First-principles data

## MgAgPdAl2 [P-1]
r2SCAN results
formation energy: -0.38 eV/atom

## Pb4SnTe5 [Immm]
HSE03 results
computed band gap: 0.80 eV
expt.: Pb0.8Sn0.2Te (alloy, Fm-3m): band gap 0.21 eV (300 K, p-type, electrolyte contact, near-surface region, capacitance-voltage extrapolation)

## Zr6MoRh intermetallic [I4/mmm], (100) facet, film 7.0 angstroms in thickness
HSE06 results
computed band gap: 0.00 eV

## MoRhPt intermetallic [I4mm]
PBEsol results
elastic Debye temperature: 416.1 K

## TiTaNb2Co8 intermetallic [P-4m2], Nb-site Pb, substitution level 1/4
LDA results
density of states within about 0.4 eV of the Fermi level: 1.439 states/eV per atom
spin polarisation near the Fermi level: -1.58 %
largest spin moment on one atom: 0.065 μB

## Ge2As2Te5 [P-3m1], Ag substituting for Te (next to 3 As), 1 in 20
LDA results
remark: doubtful: it includes the strain energy of another functional's geometry
substitution energy: 1.10 eV

## α-MoO3, Mo-site Ag, x_Ag = 12.5%
LDA results
remark: doubtful: the moment doesn't fit the electron count, so bands are partly filled on this k-mesh
net spin moment of the cell: 2.541 μB
largest spin moment on one atom: 1.039 μB

## niobium sulfide Nb3S4 [P63/m], Nb-site La, x_La = 8.33%
r2SCAN results
density of states within about 0.4 eV of the Fermi level: 0.345 states/eV per atom

## copper iodide CuI3 [P-1], neutral O at an interstitial site, 32-atom supercell, Cu-rich conditions
LDA results
remark: doubtful: it includes the strain energy of another functional's geometry
formation energy: 0.05 eV

## Cu3In intermetallic [I4/mmm], (100) facet, film 7.6 angstroms in thickness
r2SCAN results
work function: 4.36 eV

## Cu2SiGeO6 [Pmm2]
r2SCAN+D3(BJ) results
mean distance from Ge to its 4 nearest neighbours: 1.766 Å

## BaCaGa intermetallic [P4/nmm], (101) facet, film 17.2 angstroms in thickness
PBEsol results
surface energy: 0.53 J/m2